{"formula": "InGaZnO₄ with an amorphous structure", "case": "O atom (bonded to 2 In and 1 Zn; to 3 In and 1 Zn without the defect; 2.75 Å from the defect) at an O vacancy holding one H (charge -1; as H on metal; the missing O was bonded to 1 In, 1 Ga and 2 Zn; nearest metals Ga at 2.0 Å, In at 2.1 Å, Zn at 2.3 Å, Zn at 2.4 Å and In at 3.6 Å)", "xc": "LAK on r2SCAN geometries", "remark": "such values missed their lab check; a learned potential made the glass; it may ionize in a larger cell; metals trap two of the electrons, and in HSE06 such forms are almost never as stable as charge +1; the sign means little, as η is near 1", "nuclear quadrupole coupling constant C_Q of ¹⁷O [MHz]": 1.72}
{"formula": "amorphous HfO2 with 6.7 OH per nm²", "case": "reaction [C4H10O3Si]H* + HfCp(NMe2)3 → [C4H10O3Si]Hf(C5H5)(NMe2)2* + HNMe2 (HfCp(NMe2)3 = (cyclopentadienyl)tris(dimethylamido)hafnium) at a full inhibitor layer of butyltrihydroxysilane (bound by Si(nBu)(OH)3 + OH* → SiC4H11O3* + H2O; 4.2 per nm²), less one molecule per cell,, 1.19 nm² cell", "xc": "r2SCAN+rVV10", "remark": "an unconfirmed saddle; one patch of a glass that a learned potential made; the reference layer relaxed to a lower form", "H–N distance of the forming or breaking bond in the activated complex [angstrom]": 1.28, "Hf–O distance of the forming or breaking bond in the activated complex [angstrom]": 3.80, "O–H distance of the forming or breaking bond in the activated complex [angstrom]": 1.23, "Hf–N distance of the forming or breaking bond in the activated complex [angstrom]": 2.20}
{"formula": "methylated a-SiO₂ representing SiOCH, with surface densities of 2.8 nm⁻² for Si-CH₃ and 1.4 nm⁻² for OH", "case": "AlCl3 adsorbed on a full inhibitor layer of (dimethylamino)trimethylsilane (bound by SiMe3(NMe2) + H* → SiC3H9* + C2H7N; 0.7 per nm²), surface cell area 1.45 nm²", "xc": "HSE06-D3(BJ)//r2SCAN+rVV10", "remark": "not checked against measurements; one patch of a glass that a learned potential made; the slab may have a lower form", "non-dissociative adsorption energy (negative if bound) [eV]": -1.24}
{"formula": "H-terminated Si(110)", "case": "reaction Ga(CH3)3(g) + H* → Ga(CH3)2* + CH4(g) (exchange with a surface group; the two bonds swap partners) at a surface Si atom, cell area 1.25 nm²", "xc": "HSE06-D3(BJ)//r2SCAN+rVV10 with a ωB97M-V cluster correction", "remark": "not checked against measurements", "energy of adsorption of the unreacted species (exothermic taken as negative) [eV]": -0.46, "E(separated products) − E(separated reactants) [eV]": -0.82, "ΔE_rxn from separated reactants to products still adsorbed on the surface [eV]": -0.95, "E_des of the gas-phase product [eV]": 0.13}
{"formula": "thermal (plasma-free) ALD of Mo on Mo(110), MoF₆ + H₂O chemistry", "case": "doses: 10 Pa for 2 s then 100 Pa for 10 s, with 5 s purges", "xc": "a mean-field microkinetic model on RPBE//rev-vdW-DF2 (worse than guessing on published processes)", "remark": "this model missed its lab check; saturation is unsure, as dense layers rebuild the surface; no growth of Mo, with solid Mo4O11 favoured; that may be false, as this functional puts deposition too far uphill", "net number of Mo atoms deposited per unit area per cycle at 300 °C [atoms/nm²]": 0.00, "net number of Mo atoms deposited per unit area per cycle at 400 °C [atoms/nm²]": 0.00}
{"formula": "stepped Ru(10-15) with one Ru atom at a depth of 3.9 Å replaced by F", "xc": "rev-vdW-DF2", "remark": "this method missed its lab check on pure metals", "incorporation energy of F in place of Ru (F supplied by gaseous HF minus ½ H₂, displaced atom going to crystalline Ru) [eV]": 4.42}